1. amorphous WO3 with 4.1 OH per nm² (a model of tungsten's native oxide), (2,4-dimethylpentadienyl)(ethylcyclopentadienyl)ruthenium adsorbed, 1.46 nm² cell, gas at 10 Pa: transition-state theory on optB88-vdW//r²SCAN+rVV10 (remark: not checked against measurements; one patch of a glass that a learned potential made) log10 of the equilibrium fractional coverage by the intact molecule, ignoring reactions (250 °C) -3.9